crystal; system; method; remark; log10 of the ZPE-corrected reverse rate constant in s⁻¹ at 125 °C; log10 of the ZPE-corrected reverse rate constant in s⁻¹ at 400 °C
As3≡Ga• dangling bond near the Al₂O₃/In₀.₅Ga₀.₅As(110) interface; 1.2 Å into the In0.5Ga0.5As from interface 1, the upper (110) face of In0.5Ga0.5As against Al2O3, total charge 0, reaction: Ga-H + H2O → Ga-OH + H2; HISS + transition-state theory with a kT/h prefactor; "one path at one site in one model; the products have a lower arrangement; not checked against measurements"; 1.6; 6.4